Y24Cu7TiO48 (P1, no. 1) by r2SCAN+U -> modulus of rigidity 67 GPa, Young's modulus of elasticity 175 GPa